Simulation summary

r²SCAN+D3(BJ)-ATM run on KSr2Nb3O10 (P4/mmm) (remark: without LO-TO splitting) finished: top zone-centre optical mode = 950 1/cm
SevenNet-0 (machine-learned potential) run on Y-V-Sn compound YV₂Sn₂ (I4/mmm), using the YV₂Ge₂ cell parameters (remark: without LO-TO splitting) finished: top zone-centre optical mode = 366 1/cm
hybrid DFT (HSE06) run on Ru-Rh-Au compound RuRhAu₂ (I4̄m2) (remark: without LO-TO splitting) finished: top zone-centre optical mode = 204 1/cm
DFT (LDA) run on RbSrBiBr₆ (rubidium strontium bismuth bromide) (P312) (remark: without LO-TO splitting) finished: top zone-centre optical mode = 164 1/cm